Calculated properties

According to hybrid DFT (HSE06), KWSbO₆ (Imma, no. 74) has a theoretical least direct gap of 4.35 eV.
At the hybrid DFT (HSE06) level, ordered Cs₀.₂₅Li₀.₇₅F (P6̄2c, no. 190) shows a theoretical least direct gap of 8.22 eV.
According to hybrid DFT (HSE06), K₂AuAs (Cmcm, no. 63) has a theoretical least direct gap of 1.56 eV and a density of 4.80 g/cm³.
According to hybrid DFT (HSE06), Ag3BeTeI3 (R3m) has a theoretical least direct gap of 2.50 eV.
At the hybrid DFT (HSE06) level, half-Heusler ZrRhBi shows a theoretical least direct gap of 1.73 eV.
According to hybrid DFT (HSE06), Rb₂MgGeCl₆ (Pmc2₁, no. 26) has a theoretical least direct gap of 3.47 eV.
According to hybrid DFT (HSE06), Ca₅Sb₃H (Pnma, no. 62) has a theoretical least direct gap of 1.80 eV, a density of 3.78 g/cm³ and an energy above competing phases of -64 meV/atom.
According to hybrid DFT (HSE06), Nb₂O₃Br₄ (C2, no. 5) has a theoretical least direct gap of 2.89 eV.
At the r2SCAN+rVV10 level, ZrSeS (P3̄m1, no. 164) shows a theoretical least direct gap of 1.00 eV.
At the hybrid DFT (HSE06) level, CsLuS₂ (P6₃/mmc, no. 194) shows a theoretical least direct gap of 3.88 eV.
At the DFT (r2SCAN) level, Rb₂Sr(TeO₃)₂ (P3̄, no. 147) shows a theoretical least direct gap of 4.36 eV.
At the hybrid DFT (HSE06) level, TlAgCdSe₂ (P2/m, no. 10) shows a theoretical least direct gap of 0.94 eV.